DFT results

boron monoarsenide (BAs) (No. 216), in shear on (110) along [1-10], other stresses relaxed by DFT (r2SCAN) -> d(B–As) of the most stretched bond at shear strain γ = 38.5% 2.147 Å, d(B–As) of the most stretched bond at shear strain γ = 42% 2.160 Å, d(B–As) of the most stretched bond at shear strain γ = 45.5% 2.175 Å, d(B–As) of the most stretched bond at shear strain γ = 49% 2.191 Å
SiCl$_4$ adsorbed on the silicon-terminated (112) face of tetragonal MoSi$_2$ already covered with 14.5 fluorine atoms per square nanometer, 1.24 nm² cell by rev-vdW-DF2 (remark: the surface itself rearranges; the layer has a lower arrangement that the search missed; may include a further rebuilding of the surface) -> r$_{max}$(Cl–Si), adsorbate-internal bonds 2.06 Å
interstitial O in amorphous In-Ga-Zn oxide (In:Ga:Zn = 2:1:2), at a site where it rests at charge 0 as a peroxide ion, with O bonded to Zn at 2.10 Å, In at 2.20 Å, In at 2.23 Å, and O bonded to In at 2.30 Å, In at 2.41 Å, In at 2.44 Å, Fermi level at the conduction band minimum, against ½O2 by HISS (remark: a learned potential made the glass; not checked against measurements, and a related check on crystals missed; a single hole may be bound too weakly; one site in one model) -> formation energy of the defect in the -1 charge state 0.50 eV
CH$_3$CHCHC_ads → CH$_3$CCHC_ads + H_ads on aluminum-terminated Ni$_2$Al$_3$(10$\bar{1}$1) by harmonic transition-state theory on r2SCAN+rVV10//rev-vdW-DF2 (remark: the same calculation in rev-vdW-DF2 missed its lab check on barriers) -> log10 of the rate constant of the forward reaction in s⁻¹ at 200 °C 2.7, log10 of the rate constant of the forward reaction in s⁻¹ at 300 °C 4.4, log10 of the rate constant of the forward reaction in s⁻¹ at 400 °C 5.6, common logarithm of the rate constant of the back reaction in s⁻¹ per site, at 300 °C and unit coverages 3.4
gas-phase oxidative addition Cu(hfac) + CH3OH → CuH(CH3O)(hfac), hfac: hexafluoroacetylacetonate by ωB97X-D3(BJ) (remark: a species has a lower, rearranged form) -> O···H separation in the product after cleavage of this bond 2.00 Å, product Mayer bond order for the broken oxygen–hydrogen bond 0.10, interatomic distance R(Cu-O) of the newly created bond in the product 1.75 Å, Mayer bond order of the new Cu-O bond in the product 0.97, interatomic distance R(Cu-H) of the newly created bond in the product 1.41 Å, Mayer bond order of the new Cu-H bond in the product 0.78
2H-tungsten(IV) selenide, complex formed by a H interstitial and Re on the W site ($\mathrm{H_{i}}$–$\mathrm{Re_{W}}$), 2H polytype, at the measured lattice, charge 0, atom: Re with 6 Se at 2.44 to 2.58 Å and 2 W at 2.97 to 2.99 Å, part of the defect by DFT (r2SCAN) -> net Bader charge on Re in the ground state 0.54 e
zincblende gallium monoarsenide (No. 216), complex formed by the As vacancy and Si on the As site (VAs–SiAs), charge +2, Cs symmetry, local vibrational mode: the 2nd highest of 3 by HSE06 at r2SCAN's lattice -> ω$_{harm}$ (64-site cell, 1 k-point) 408 1/cm
tellurium-doped Si$_3$Ge (P-4m2) containing 3.8×10²⁰ cm⁻³ of substitutional Te_Si (1.04% of that sublattice), ordered alloy, periodic array of neutral dopants, site beside 2 Si and 2 Ge, at the undoped r2SCAN lattice, site symmetry mm2, no spin-orbit coupling by DFT (r2SCAN) (remark: not checked against measurements; another form is close in energy, and other methods may prefer it) -> electron–dopant scattering potential (rms matrix element × cell volume) for states 0.57 Å⁻¹ apart and 0.21 eV from the band edge 11 eV Å³
amorphous In-Ga-Zn oxide (In:Ga:Zn = 4:1:1), O atom (bonded to 3 In at 2.07 to 2.11 Å), defect-free, quenched sample 7 by HSE06 on r2SCAN geometries (remark: such values missed their lab check; a learned potential made the glass) -> C_Q(¹⁷O) 3.80 MHz
isolated neutral Lu–Hg atom pair, lowest electronic state found by scalar-relativistic r2SCAN -> HOMO eigenvalue at an interatomic distance of 2.8 Å -3.24 eV
an isolated pair of neutral Os and Hg atoms, lowest electronic state found, relative to the separate atoms by scalar-relativistic LDA (remark: not checked against measurements; lacks spin-orbit coupling, which matters here) -> interaction energy ΔE$_{int}$ at 1.2 Å 134.6 eV, interaction energy ΔE$_{int}$ at 1.3 Å 86.89 eV, interaction energy ΔE$_{int}$ at 1.4 Å 56.39 eV, interaction energy ΔE$_{int}$ at 1.5 Å 36.71 eV, interaction energy ΔE$_{int}$ at 1.6 Å 23.96 eV, interaction energy ΔE$_{int}$ at 1.8 Å 9.554 eV
reconstructed clean m-HfO$_2$(001) surface, one impact of a neutral 25 eV Ar atom, incident along the normal, on a line that passes 1.65 Å from O 0.1 Å below the top and 1.17 Å from O 1.7 Å below the top, slab at 0 K, depths below the host's highest atom, negative above it by r2SCAN molecular dynamics (remark: the total energy wasn't well conserved; one trajectory, not a mean) -> change in potential energy ΔU at t = 1.2 fs -0.02 eV, change in potential energy ΔU at t = 7.1 fs 0.06 eV, change in potential energy ΔU at t = 13 fs 0.66 eV, change in potential energy ΔU at t = 19 fs 2.41 eV, change in potential energy ΔU at t = 25.2 fs 3.89 eV, change in potential energy ΔU at t = 31.8 fs 6.56 eV
pre-reaction complex of the gas-phase protolysis RhCl(PF3)2 + (CH3)2NNH2 → Rh(CH3N(CH3)NH)(PF3)2 + HCl, S = 0 by PBE0-D3(BJ)//ωB97X-D3(BJ) (remark: not checked against measurements) -> ΔH(298 K) relative to separated reactants -158.8 kJ mol⁻¹
amorphous gallium-zinc oxide (1:1 Ga:Zn), Ga atom (bonded to 4 O; 1.98 Å from the defect) at an O vacancy (charge 0; the missing O was bonded to 2 Ga and 1 Zn; nearest metals Ga at 1.4 Å, Zn at 1.9 Å, Ga at 2.0 Å, Ga at 3.3 Å and Ga at 3.4 Å) by DFT (r2SCAN) (remark: such values missed their lab check; a learned potential made the glass) -> ⁷¹Ga quadrupolar coupling constant C_Q 20.9 MHz, quadrupolar asymmetry 0.73
CH$_2$NH$_2$* → CH$_2$* + NH$_2$* on the Al/Cu-terminated θ-CuAl$_2$(101) surface by harmonic transition-state theory on r2SCAN+rVV10//rev-vdW-DF2 (remark: the same calculation in rev-vdW-DF2 missed its lab check on barriers) -> log10 of the rate constant of the forward reaction in s⁻¹ at 200 °C 0.9, log10 of the rate constant of the forward reaction in s⁻¹ at 300 °C 3.2, log10 of the rate constant of the forward reaction in s⁻¹ at 400 °C 4.9, common logarithm of the rate constant of the back reaction in s⁻¹ per site, at 300 °C and unit coverages -3.3
hydroxylated α-cristobalite SiO$_2$(101) (single silanols, 4.9 OH/nm²), band of the O-H stretch of weakly hydrogen-bonded OH bonded to Si (the 3rd highest in wavenumber of 3 such; one mode per cell) at the reacting site after the step O-H* + HfI4 → O-HfI3* + HI, 1.6 nm² cell by r2SCAN+rVV10 (remark: such values missed their lab check in r2SCAN+rVV10; the product may have lower forms) -> harmonic vibrational wavenumber ν̃ 3616 1/cm, harmonic wavenumber ν̃ of the deuterated analogue (D instead of H) 2634 1/cm
bare CoSi2(111), ending in a Si-Co-Si trilayer, surface Si atom (bonded to 3 Co and 2 Si, and to Cl and W of the adsorbate; level with the adsorbate-free surface's top heavy atom; one of 2 alike) beside intact adsorbed WCl5, coverage 0.91 per nm² by r2SCAN ΔSCF on r2SCAN+rVV10 geometries (remark: its lab check passed, but had no case like this; may be in another magnetic state; at best metastable, as a reacted form is lower) -> Si 2p3/2 core-level binding energy relative to E$_F$ (calibrated against one experimental peak) 99.24 eV, Si 2p3/2 binding energy shift relative to the substrate peak -0.15 eV, initial-state contribution to the Si 2p3/2 core-level shift relative to the substrate peak 0.27 eV, Si 2p3/2 XPS shift due to final-state effects, measured from the substrate's own peak -0.42 eV
ferroelectric orthorhombic (Pca2_1) ZrO$_2$ (001) film sandwiched between short-circuited NiO$_2$-terminated LaNiO$_3$(001) electrodes, 8 cation planes thick, cubic perovskite LaNiO3 strained to fit the film, abrupt single-domain model, polarization counted from cubic fluorite by PBEsol on r2SCAN+rVV10 geometries (remark: the same calculation in HSE06 missed its lab check; the electrode is strained by up to 5.7%; an electrode reconstructed; sensitive to spin; carriers spilled into the film in r2SCAN+rVV10, so barriers and fields reflect a pinned band edge, not the interface) -> electron barrier height for polarization directed away from the interface 3.72 eV, electron barrier Φ$_e$ at the interface with positive bound polarization charge 3.74 eV, depth of the valence-band maximum below the electrode Fermi level (P away from the interface) 0.13 eV, p-type Schottky barrier with polarisation pointing towards the interface 0.12 eV
monoclinic ZrO2 (P21/c), Mg on Zr's site, charge 0, C1 symmetry, atom: the defect's O, with 1 O, 2 Zr and 1 Mg as neighbours by DFT (r2SCAN) -> on-site force constant along the stiffest axis (all other atoms fixed) 24.1 eV/Å², on-site IFC (intermediate axis, other atoms fixed) 15.4 eV/Å², on-site force constant along the softest direction (all other atoms fixed) 4.78 eV/Å²
the gas-phase ion-pair formation e⁻ + Nb(iPr)F4 → NbF4⁻ + iPr⁺ + e⁻ by ωB97M-V//ωB97X-D3(BJ) (remark: not checked against measurements) -> thermochemical threshold at 0 K 7.64 eV
SiH$_2$CH$_3$ adsorbed on Ni-terminated δ-Ni$_2$Si(100) (axes b < a < c) precovered with 2.9 CH$_2$CHCH$_2$ per nm², 1.05 nm² cell by optB88-vdW//rev-vdW-DF2 (remark: the same calculation in rev-vdW-DF2 missed its lab check on clean surfaces; the layer rearranges into a higher form than its reference, and a lower one may exist) -> formation energy w.r.t. CH$_4$(g) + SiH$_4$(g) + H$_2$(g) -0.79 eV, ΔE$_{ads}$ relative to the clean surface (positive = weaker adsorption) 0.73 eV
bare MgO(100), ordered monolayer of the alcohol C8H18O (R-OH → RO* + H*, R = octyl, H* on a surface anion) by r2SCAN+rVV10 on rev-vdW-DF2 geometries (remark: not checked against measurements; a small difference, which magnifies errors; at one density or more, protons moved, so the layer isn't quite the equation's product) -> differential reaction energy per molecule from 3.25 to 3.79 molecules/nm² (negative = favorable) -1.0 eV, differential reaction energy per molecule from 3.79 to 4.55 molecules/nm² (negative = favorable) -2.1 eV
substitutional Pd at a lattice site 2.0 Å below the ferromagnetic Ni(111) surface by RPBE on rescaled rev-vdW-DF2 geometries (remark: the same calculation in rev-vdW-DF2 missed its lab check on pure metals) -> Pd-on-Ni substitutional formation energy E$_{form}$ with chemical potentials from the elemental solids (Ni ferromagnetic) 0.28 eV, E$_{segr}$ from a like site at 4.0 Å depth to this site (negative if exothermic) 0.06 eV
h-boron nitride, complex formed by a B antisite on the N site and Al on the B site (BN–AlB), at the measured lattice, charge -1, spin 1/2, about Cs symmetry, nucleus: Al with 3 N at 1.77 to 2.05 Å and 1 B at 1.91 Å, part of the defect, 1.91 Å from the atom with the most spin by hybrid DFT (HSE06) (remark: the isotropic part lacks core polarization) -> ²⁷Al principal hyperfine constant A$_{ii}$ (smallest in magnitude) 249 MHz, principal ²⁷Al hyperfine coupling of second-largest magnitude 250 MHz, largest-magnitude principal value of the ²⁷Al hyperfine tensor 320 MHz